DFT results

Calculations on the neutral H interstitial in La$_2$Pd$_3$Ga$_4$Sn [P$\bar{4}$m2, tetragonal] (relative to the pure elements, supercell of 30 atoms) with PET-OMat-S (machine-learned potential) yield a formation energy of -0.02 eV.

With DFT (PBEsol), we obtain for the neutral In vacancy (site 1 of 2) in In$_2$GaAl$_3$N$_6$ [R3, rhombohedral] (48-atom supercell) a net spin moment of the cell of 3 μB and a largest spin moment on one atom of 0.472 μB.

Calculations on a (001)-oriented surface of PdAu$_2$Zn$_6$ [C2/m, monoclinic] (7.8 Å thick layer) with DFT (LDA) (remark: doubtful: it includes the strain energy of another functional's geometry) yield a surface energy of 1.46 J/m².

Calculations on a (10$\bar{1}$1)-oriented surface of α-quartz germanium(IV) oxide (13.8 Å thick layer) with EV93 yield an ionization energy of 7.07 eV.

Calculations on FeAlGe [P4/nmm, tetragonal] with DFT (PBEsol) yield a volume of 14.0 Å³ per atom.

Calculations on a (110)-oriented surface of Y$_3$CoTe [P2$_1$/m, monoclinic] (13.8 Å thick layer) with DFT (PBEsol) yield a surface energy of 1.23 J/m².

Calculations on As replacing S (site 2 of 5) in NbW$_2$S$_5$Te [Cm, monoclinic] (6.67% As substitution) with DFT (r2SCAN) yield a density of states within about 0.4 eV of the Fermi level of 0.434 states/eV per atom.

Calculations on U$_2$TlSe$_6$ [Immm, orthorhombic] with DFT (LDA) yield a density of states within about 0.2 eV of the Fermi level of 1.640 states/eV per atom, a spin polarisation near the Fermi level of 92.15 % and a largest spin moment on one atom of 1.667 μB.